crystal; system; method; remark; result
SiHCl₃* → SiHCl₂* + Cl* on the Si-terminated Mo₅Si₃(110) surface; -; RPBE//rev-vdW-DF2; not checked against measurements; reaction energy for separately adsorbed reactants and products -1.60 eV
amorphous Si2N2O; reaction Si-O + HBr → Si-Br + H-O of one molecule with one Si-O bond, mean over 3 typical bonds; r²SCAN+rVV10; "this method missed its lab check on reaction energies; a learned potential made the glass; many such bonds gave no path; at some sites the attacked bond doesn't fully break"; energy change on reaction, starting from the free gas and the gas-free glass (negative when favoured) 1.97 eV
the reaction SiFI2* → SiI2* + F* on Si/Ti-terminated C54-TiSi2(131) (axes a < b < c); -; optB88-vdW//rev-vdW-DF2; not checked against measurements; reaction energy for separately adsorbed reactants and products -0.11 eV
the reaction cyclo[C(CH(CH3)2)CH2CH2CH(CH3)CH2CH2]* → cyclo[C(CH(CH3)2)CH2CH2CH(CH3)CH2CH]* + H* on Ru(0001); -; rev-vdW-DF2; not checked against measurements; reaction energy for separately adsorbed reactants and products -0.78 eV
elementary step MoO(N(CH₃)₂)* → Mo(N(CH₃)₂)* + O* over Mo(111); -; RPBE//rev-vdW-DF2; this method puts whole depositions too far uphill; reaction energy for separately adsorbed reactants and products 0.36 eV
splitting of surface-bound SiI₂OC(CH₃)(CHC(CH₃)(O)) into surface-bound acac and SiI₂ fragments on the RuSi(110) slab (structure type CsCl) terminated by Ru and Si; acac: acetylacetonate; r²SCAN+rVV10//rev-vdW-DF2; not checked against measurements; reaction energy for separately adsorbed reactants and products 1.01 eV
ligand-loss step on N/Ti-terminated TiN(100) (Ti(N(CH₃)₂)(NH₂)* → Ti(NH₂)* + N(CH₃)₂*); -; r²SCAN+rVV10//rev-vdW-DF2; this method puts whole depositions too far uphill; reaction energy for separately adsorbed reactants and products 1.68 eV
a-Al₂O₃ with a surface OH coverage of 7.2 per nm²; "reaction Mo(C6H6)2 → Mo(C6H6)* + C6H6 at a full inhibitor layer of acetylacetone (enol) (bound by Hacac + OH* → C5H7O2* + H2O; 3.6 per nm²), less one molecule per cell,, 1.11 nm² cell"; r²SCAN+rVV10; "not checked against measurements; a structure isn't fully relaxed; one patch of a glass that a learned potential made; the slab has a lower form"; overall energy change of reaction from isolated reactants to isolated products 2.00 eV
clean Si(001)-2×1, strained by −1.5% in its plane; reaction Pb (adatom) + Si (top layer) → Pb (top layer) + Si (adatom) (an adatom's exchange into the top layer), 2.29 nm² cell; rev-vdW-DF2//r²SCAN+rVV10; not checked against measurements; ΔE_rxn 0.38 eV
H-covered Ge(001)-2×1, with one P atom as the first atom's partner in its dimer; reaction H* + H* → H2(g) (recombinative desorption) at neighbouring atoms of two dimers in one row (Ge-H and Ge-H), no H on P, 2.56 nm² cell; r²SCAN+rVV10; not checked against measurements; "reaction energy ΔEr to the isolated products 1.51 eV; reaction energy with products still adsorbed 1.44 eV; desorption energy of the gaseous product 0.06 eV"
amorphous Si3N4 with 4.3 NH2 and 4.3 NH per nm²; "reaction [C2H3O2]* + HfCp2Me2 → Me* + [C2H3O2]Hf(C5H5)2Me (HfCp2Me2 = bis(cyclopentadienyl)dimethylhafnium) at a full inhibitor layer of acetic acid (bound by AcOH + NH2* → C2H3O2* + NH3; 4.3 per nm²), 1.16 nm² cell"; r²SCAN+rVV10; "not checked against measurements; its edge-sharing tetrahedra may be unusually reactive; one patch of a glass that a learned potential made; other bonds change too; the slab has a lower form"; "energy change of reaction from isolated reactants to adsorbed products -1.26 eV; overall energy change of reaction from isolated reactants to isolated products -0.78 eV"
fluorinated silicate glass (SiOF) containing 7 at.% F (Si₃₆F₈O₆₈ cell); reaction Si-O + H2 → Si-H + H-O of one molecule with one Si-O bond, at one 1.62 Å bond picked for a low transition state, with the attacked Si bonded to 1 F and 3 O, and the leaving O to 2 Si at an angle of 122° to the bond; r²SCAN+rVV10; "this method missed its lab check on reaction energies; the glass is a bond-switching model"; energy change on reaction, starting from the free gas and the gas-free glass (negative when favoured) 1.13 eV
Al₂SiO₅ glass; reaction Si-O + NH3 → Si-NH2 + H-O of one molecule with one Si-O bond, at one 1.6 Å bond picked for a low product, with the attacked Si bonded to 4 O, and the leaving O to 1 Si and 1 Al at an angle of 156° to the bond; PBE0-D3(BJ) on r²SCAN+rVV10 geometries; "the same calculation in r2SCAN+rVV10 missed its lab check on reaction energies; a learned potential made the glass; other bonds change too; the search is unsure in glasses with a metal"; energy change on reaction, starting from the free gas and the gas-free glass (negative when favoured) -0.53 eV
elementary step CH₃C(CH₂)(CH₃)NH₂* + * → CH₃C(CH₂)CH₃* + NH₂* on Cu(111); -; rev-vdW-DF2; not checked against measurements; reaction energy for separately adsorbed reactants and products 0.12 eV
reaction Al(C2H5)2(Cp)* → Al(C2H5)(Cp)* + C2H5* on Al/Rh-terminated RhAl(110); -; optB88-vdW//rev-vdW-DF2; this method puts whole depositions too far uphill; reaction energy for separately adsorbed reactants and products -0.16 eV
CH₃CHC* dissociation to CH₂CHC* + H* on Si-terminated IrSi(011) (cell axes ordered b < a < c); -; rev-vdW-DF2; not checked against measurements; reaction energy for separately adsorbed reactants and products -0.01 eV
bare Co(0001); "reaction HfCl4 → HfCl3* + Cl* at a full inhibitor layer of ethanol (bound by EtOH → C2H5O* + ½ H2; 5.4 per nm²), 1.47 nm² cell"; rev-vdW-DF2//r²SCAN+rVV10; "not checked against measurements; the inhibitors move aside, over an unknown barrier"; energy change of reaction from isolated reactants to adsorbed products -0.48 eV
surface decomposition of SiF₂CH₃* to SiFCH₃* + F* on the Si termination of tetragonal-phase MoSi₂(112); -; optB88-vdW//rev-vdW-DF2; not checked against measurements; reaction energy for separately adsorbed reactants and products -0.04 eV
the reaction AlH(CH3)Br* → Al(CH3)Br* + H* on Al-terminated γ-TiAl(110); -; RPBE//rev-vdW-DF2; this method puts whole depositions too far uphill; reaction energy for separately adsorbed reactants and products -0.42 eV
fluorinated monoclinic ZrO2(-111), with 18.0 F per nm²; "ligand transfer F* + BCl3 → Cl* + BFCl2, which hands Cl to a top Zr atom (originally bonded to 5 F and 3 O; already with 2 Cl in place of as many F), 1.33 nm² cell"; ωB97M-V//r²SCAN+rVV10; "not checked against measurements; a surface atom is also pulled from its site; the starting surface has a lower form; the surface is metastable, as it has a lower form"; "ΔEr from isolated reactants to desorbed products 0.21 eV; reaction energy from the separated reactants to the adsorbed products, before desorption -0.28 eV; product desorption energy 0.48 eV"
a-SiO₂ with a surface OH coverage of 4.1 per nm²; "reaction O-[C3H9Si]* + HfCp2Me2 → O-Hf(C5H5)2Me* + [C3H9Si]Me (HfCp2Me2 = bis(cyclopentadienyl)dimethylhafnium) at a full inhibitor layer of (dimethylamino)trimethylsilane (bound by SiMe3(NMe2) + H* → SiC3H9* + C2H7N; 2.8 per nm²), less one molecule per cell,, 1.45 nm² cell"; r²SCAN+rVV10; "not checked against measurements; one patch of a glass that a learned potential made; the separated products may be too high; the slab has a lower form"; overall energy change of reaction from isolated reactants to isolated products -0.74 eV
surface step TaI₅* + AlH₂* → TaI₄* + AlH₂I* on the aluminum-terminated (110) face of Al₃Ta; -; rev-vdW-DF2; this method puts whole depositions too far uphill; reaction energy for separately adsorbed reactants and products -1.78 eV
reaction Al(Me-amd)* → Al* + Me-amd* on Al-terminated θ-CuAl2(001) precovered with 8.2 N per nm²; 1.46 nm² cell, Me-amd: N,N'-dimethylacetamidinate; rev-vdW-DF2; "this method puts whole depositions too far uphill; the surface itself rearranges; the layer rearranges into a higher form than its reference, and a lower one may exist; an adsorbed atom has sunk below the surface; the search may have missed a lower arrangement of the layer; may include a further rebuilding of the surface"; reaction energy for separately adsorbed reactants and products -0.28 eV
SiCl₂CH₂CHCH₂* → CH₂CHCH₂* + SiCl₂* on Ni-terminated δ-Ni₂Si(100) (lattice parameters b < a < c); -; r²SCAN+rVV10//rev-vdW-DF2; not checked against measurements; reaction energy for separately adsorbed reactants and products 0.30 eV